Calculated properties

According to transition-state theory on ωB97M-V//r2SCAN+rVV10, the reaction Hf(NMe2)4 → HfC8H24N4* (in which the surface's N-Si bond parts; Hf(NMe2)4 = tetrakis(dimethylamido)hafnium) on amorphous Si3N4 with 4.3 NH2 and 4.3 NH per nm² (1.16 nm² cell, gas at 10 Pa) (remark: r2SCAN+rVV10 missed its lab check on sticking probabilities; its edge-sharing tetrahedra may be unusually reactive; one patch of a glass that a learned potential made; other bonds change too; the adsorbed molecule has a nearly broken bond; the slab has a lower form; with estimated vibrations) has a base-10 logarithm of the per-site net rate in s⁻¹ at 150 °C, assuming no competing reactions of -6.7, a base-10 logarithm of the per-site net rate in s⁻¹ at 250 °C, assuming no competing reactions of -6.7, a base-10 logarithm of the per-site net rate in s⁻¹ at 350 °C, assuming no competing reactions of -6.7 and a base-10 logarithm of the per-site net rate in s⁻¹ at 450 °C, assuming no competing reactions of -6.7.
According to transition-state theory on HSE06-D3(BJ)//r2SCAN+rVV10, the reaction O-H* + AlMe3 → O-AlMe2* + CH4 (AlMe3 = trimethylaluminium) on amorphous HfO2 with 6.7 OH per nm² (1.19 nm² cell, gas at 10 Pa) (remark: r2SCAN+rVV10 missed its lab check on sticking probabilities; one patch of a glass that a learned potential made) has a base-10 logarithm of the per-site net rate in s⁻¹ at 150 °C, assuming no competing reactions of 4.5, a base-10 logarithm of the per-site net rate in s⁻¹ at 250 °C, assuming no competing reactions of 4.4, a base-10 logarithm of the per-site net rate in s⁻¹ at 350 °C, assuming no competing reactions of 4.4 and a base-10 logarithm of the per-site net rate in s⁻¹ at 450 °C, assuming no competing reactions of 4.4.
At the transition-state theory on rev-vdW-DF2//r2SCAN+rVV10 level, the reaction [C8H20NSi]* + Hf(NMe2)4 → NMe2* + [C8H20NSi]Hf(NMe2)3* (Hf(NMe2)4 = tetrakis(dimethylamido)hafnium) at a full inhibitor layer of butyl(dimethylamino)dimethylsilane (bound by SiMe2(nBu)(NMe2) → SiC8H20N* + ½ H2; 1.3 per nm²) on Cu(111) (clean surface) (1.48 nm² cell, gas at 10 Pa) (remark: not checked against measurements; from a constrained structure, not a true saddle; the product can fall back, so it assumes a further step that takes 1 s; with estimated vibrations) shows a base-10 logarithm of the per-site net rate in s⁻¹ at 150 °C, assuming no competing reactions of -24.3, a base-10 logarithm of the per-site net rate in s⁻¹ at 250 °C, assuming no competing reactions of -23.1 and a base-10 logarithm of the per-site net rate in s⁻¹ at 350 °C, assuming no competing reactions of -22.3.
At the transition-state theory on rev-vdW-DF2//r2SCAN+rVV10 level, the reaction [C8H17O3P]H* + Ru(EtCp)2 → [C8H17O3P]Ru(EtCp)* + EtCpH (Ru(EtCp)2 = bis(ethylcyclopentadienyl)ruthenium) at a full inhibitor layer of octylphosphonic acid (bound by OctPO3H2 + OH* → PC8H18O3* + H2O; 0.7 per nm²) on methyl-functionalized amorphous SiO2 (model of SiOCH) with 2.8 Si-CH3/nm² and 1.4 OH/nm² (1.45 nm² cell, gas at 10 Pa) (remark: not checked against measurements; an unconfirmed saddle; one patch of a glass that a learned potential made; the product can fall back, so it assumes a further step that takes 1 s; the separated products may be too high; the slab may have a lower form; with estimated vibrations) shows a base-10 logarithm of the per-site net rate in s⁻¹ at 150 °C, assuming no competing reactions of -17.8, a base-10 logarithm of the per-site net rate in s⁻¹ at 250 °C, assuming no competing reactions of -13.8 and a base-10 logarithm of the per-site net rate in s⁻¹ at 350 °C, assuming no competing reactions of -11.0.
According to transition-state theory on rev-vdW-DF2//r2SCAN+rVV10, the reaction Hf(NMe2)4 → C8H23HfN4* + H* (by C-H scission; Hf(NMe2)4 = tetrakis(dimethylamido)hafnium) at a full inhibitor layer of thiophene (bound by thiophene → C4H4S*; 2.7 per nm²), less one molecule per cell, on W(110) (clean surface) (1.48 nm² cell, gas at 10 Pa) (remark: not checked against measurements; assumes that the H is carried off; with estimated vibrations) has a base-10 logarithm of the per-site net rate in s⁻¹ at 150 °C, assuming no competing reactions of -2.0, a base-10 logarithm of the per-site net rate in s⁻¹ at 250 °C, assuming no competing reactions of -2.9 and a base-10 logarithm of the per-site net rate in s⁻¹ at 350 °C, assuming no competing reactions of -3.5.
According to transition-state theory on ωB97M-V//r2SCAN+rVV10, the reaction OH* + BuNH2 → C4H10N* + H2O (BuNH2 = butylamine) on amorphous Al2O3 surface bearing 7.2 OH groups per nm² (1.11 nm² cell, gas at 10 Pa) (remark: r2SCAN+rVV10 missed its lab check on sticking probabilities; one patch of a glass that a learned potential made; the slab has a lower form) has a base-10 logarithm of the per-site net rate in s⁻¹ at 150 °C, assuming no competing reactions of -7.1, a base-10 logarithm of the per-site net rate in s⁻¹ at 250 °C, assuming no competing reactions of -3.2, a base-10 logarithm of the per-site net rate in s⁻¹ at 350 °C, assuming no competing reactions of -1.6 and a base-10 logarithm of the per-site net rate in s⁻¹ at 450 °C, assuming no competing reactions of -1.5.
At the transition-state theory on r2SCAN+rVV10 level, the reaction SiH2(NEt2)2 → C8H21N2Si* + H* (by C-H scission; SiH2(NEt2)2 = bis(diethylamino)silane) at a full inhibitor layer of butanethiol (bound by BuSH → C4H9S* + ½ H2; 5.9 per nm²) on Mo(110) (clean surface) (1.54 nm² cell, gas at 10 Pa) (remark: not checked against measurements; from a constrained structure, not a true saddle; the final products' energy is unknown; with estimated vibrations) shows a base-10 logarithm of the per-site net rate in s⁻¹ at 150 °C, assuming no competing reactions of -56.5, a base-10 logarithm of the per-site net rate in s⁻¹ at 250 °C, assuming no competing reactions of -46.3 and a base-10 logarithm of the per-site net rate in s⁻¹ at 350 °C, assuming no competing reactions of -39.4.
According to transition-state theory on optB88-vdW//r2SCAN+rVV10, the reaction RuO4 → RuO3* + O* at a full inhibitor layer of butanal (bound by butanal → C4H7O* + ½ H2; 3.8 per nm²) on Ru(0001) (clean surface) (1.57 nm² cell, gas at 10 Pa) (remark: not checked against measurements; from a constrained structure, not a true saddle; the adsorbed precursor is ionized, so this holds only at about one per cell; the inhibitors move aside, over an unknown barrier; the rate leaves out the wait in a deeper state, so may be far too fast; the top may be a constrained point on the way into the layer; with estimated vibrations) has a base-10 logarithm of the per-site net rate in s⁻¹ at 150 °C, assuming no competing reactions of 3.9, a base-10 logarithm of the per-site net rate in s⁻¹ at 250 °C, assuming no competing reactions of 3.8 and a base-10 logarithm of the per-site net rate in s⁻¹ at 350 °C, assuming no competing reactions of 3.4.
According to transition-state theory on rev-vdW-DF2//r2SCAN+rVV10, the reaction O-H* + MoCl5 → O-MoCl4* + HCl at a full inhibitor layer of butylphosphonic acid (bound by BuPO3H2 + OH* → PC4H10O3* + H2O; 3.4 per nm²) on amorphous TiO2 surface bearing 4.1 OH groups per nm² (1.46 nm² cell, gas at 10 Pa) (remark: not checked against measurements; from a constrained structure, not a true saddle; one patch of a glass that a learned potential made; the final products' energy is unknown; with estimated vibrations) has a base-10 logarithm of the per-site net rate in s⁻¹ at 250 °C, assuming no competing reactions of -23.0, a base-10 logarithm of the per-site net rate in s⁻¹ at 400 °C, assuming no competing reactions of -18.3 and a base-10 logarithm of the per-site net rate in s⁻¹ at 550 °C, assuming no competing reactions of -15.2.
At the transition-state theory on HSE06-D3(BJ)//r2SCAN+rVV10 level, the reaction Si-H* + PH3 → Si-PH2* + H2 on silicon (100) surface, 2×1 dimer reconstruction, with one hydrogen atom on each dimer atom (1.18 nm² cell, gas at 10 Pa) (remark: r2SCAN+rVV10 missed its lab check on sticking probabilities; with estimated vibrations) shows a base-10 logarithm of the per-site net rate in s⁻¹ at 150 °C, assuming no competing reactions of -20.7, a base-10 logarithm of the per-site net rate in s⁻¹ at 250 °C, assuming no competing reactions of -16.5, a base-10 logarithm of the per-site net rate in s⁻¹ at 350 °C, assuming no competing reactions of -13.6 and a base-10 logarithm of the per-site net rate in s⁻¹ at 450 °C, assuming no competing reactions of -11.5.
At the transition-state theory on r2SCAN+rVV10 level, the reaction O-H* + Mo(MeCp)(CO)2(NO) → O-Mo(CO)2(NO)* + MeCpH (Mo(MeCp)(CO)2(NO) = dicarbonyl(methylcyclopentadienyl)(nitrosyl)molybdenum) on Cu2O(100) surface bearing 5.6 bridging OH groups per nm², representing the native oxide of copper (1.43 nm² cell, gas at 10 Pa) (remark: this method missed its lab check on sticking probabilities) shows a base-10 logarithm of the per-site net rate in s⁻¹ at 150 °C, assuming no competing reactions of -3.9, a base-10 logarithm of the per-site net rate in s⁻¹ at 250 °C, assuming no competing reactions of -3.5, a base-10 logarithm of the per-site net rate in s⁻¹ at 350 °C, assuming no competing reactions of -3.2 and a base-10 logarithm of the per-site net rate in s⁻¹ at 450 °C, assuming no competing reactions of -3.0.
According to transition-state theory on r2SCAN+rVV10, the reaction hexyne → C6H9* + H* (by C-H scission; hexyne = 3-hexyne) on Pt(111) (clean surface) (1.07 nm² cell, gas at 10 Pa) (remark: this method missed its lab check on sticking probabilities; assumes that the H is carried off; its electronic state is in doubt) has a base-10 logarithm of the per-site net rate in s⁻¹ at 150 °C, assuming no competing reactions of 4.0, a base-10 logarithm of the per-site net rate in s⁻¹ at 250 °C, assuming no competing reactions of 4.4, a base-10 logarithm of the per-site net rate in s⁻¹ at 350 °C, assuming no competing reactions of 4.4 and a base-10 logarithm of the per-site net rate in s⁻¹ at 450 °C, assuming no competing reactions of 4.3.
According to transition-state theory on HSE06-D3(BJ)//r2SCAN+rVV10, the reaction Ge-H* + GeH4 → Ge-GeH3* + H2 on (2×1)-reconstructed Si0.5Ge0.5(100) with each dimer atom capped by one H (1.22 nm² cell, gas at 10 Pa) (remark: r2SCAN+rVV10 missed its lab check on sticking probabilities; one random arrangement of the alloy) has a base-10 logarithm of the per-site net rate in s⁻¹ at 150 °C, assuming no competing reactions of -18.7, a base-10 logarithm of the per-site net rate in s⁻¹ at 250 °C, assuming no competing reactions of -14.7, a base-10 logarithm of the per-site net rate in s⁻¹ at 350 °C, assuming no competing reactions of -11.9 and a base-10 logarithm of the per-site net rate in s⁻¹ at 450 °C, assuming no competing reactions of -9.9.
According to transition-state theory on r2SCAN+rVV10, the reaction Ru(EtCp)2 → C14H17Ru* + H* (by C-H scission; Ru(EtCp)2 = bis(ethylcyclopentadienyl)ruthenium) at a full inhibitor layer of aniline (bound by aniline → C6H6N* + ½ H2; 2.0 per nm²) on Co(0001) (clean surface) (1.47 nm² cell, gas at 10 Pa) (remark: not checked against measurements; assumes that the H is carried off; the inhibitors move aside, over an unknown barrier; with estimated vibrations) has a base-10 logarithm of the per-site net rate in s⁻¹ at 150 °C, assuming no competing reactions of -5.8, a base-10 logarithm of the per-site net rate in s⁻¹ at 250 °C, assuming no competing reactions of -5.0 and a base-10 logarithm of the per-site net rate in s⁻¹ at 350 °C, assuming no competing reactions of -4.3.
According to transition-state theory on r2SCAN+rVV10, the reaction [C6H6N]* + Ru(tmm)(CO)3 → [C6H6N]Ru(tmm)(CO)2* + CO (Ru(tmm)(CO)3 = tricarbonyl(trimethylenemethane)ruthenium) at a full inhibitor layer of aniline (bound by aniline + OH* → C6H6N* + H2O; 3.8 per nm²), less one molecule per cell, on disordered RuO2 layer on Ru(0001), with 3.8 OH per nm² (a model of ruthenium's native oxide) (1.57 nm² cell, gas at 10 Pa) (remark: not checked against measurements; a spectator ligand has slipped on or left its metal; from a constrained structure, not a true saddle; one patch of a glass that a learned potential made; the true top may be higher; with estimated vibrations) has a base-10 logarithm of the per-site net rate in s⁻¹ at 150 °C, assuming no competing reactions of -24.1, a base-10 logarithm of the per-site net rate in s⁻¹ at 250 °C, assuming no competing reactions of -19.7 and a base-10 logarithm of the per-site net rate in s⁻¹ at 350 °C, assuming no competing reactions of -16.8.
According to transition-state theory on optB88-vdW//r2SCAN+rVV10, the reaction RuCp2 → C10H9Ru* + H* (by C-H scission, on the surface's metal atoms; RuCp2 = bis(cyclopentadienyl)ruthenium) at a full inhibitor layer of acetic acid (bound by AcOH → C2H3O2* + ½ H2; 5.6 per nm²), less one molecule per cell, on clean (100) surface of TiN (1.78 nm² cell, gas at 10 Pa) (remark: not checked against measurements; assumes that the H is carried off; from a constrained structure, not a true saddle; other bonds change too; with estimated vibrations) has a base-10 logarithm of the per-site net rate in s⁻¹ at 150 °C, assuming no competing reactions of -5.0, a base-10 logarithm of the per-site net rate in s⁻¹ at 250 °C, assuming no competing reactions of -2.8 and a base-10 logarithm of the per-site net rate in s⁻¹ at 350 °C, assuming no competing reactions of -2.1.